Calculated properties

According to r2SCAN+rVV10 with HSE06 band edges, a cubic sodium chloride (100)/hexagonal SrP(10-10) heterostructure has a valence band offset ΔEv (positive if lower in SrP) of -5.12 eV and a conduction band offset ΔEc (positive if lower in SrP) of 0.425 eV.

At the r2SCAN+rVV10 level, face-centered cubic platinum(111)/monoclinic tantalum pentoxide (100) shows a shortest interatomic distance across the interface of 2.10 Å and an interface dipole of 0.485 eV.

According to r2SCAN+rVV10, tetragonal diplatinum silicide (112)/zircon-type hafnium silicate (101) has a shortest interatomic distance across the interface of 1.78 Å and an interface dipole of 1.56 eV.

According to r2SCAN+rVV10, bct indium(001)/hexagonal Ti2InN(10-11), coincidence cell 4 has an ideal work of separation of 1.75 J/m², a shortest interatomic distance across the interface of 2.81 Å and a contact potential difference of 0.231 eV.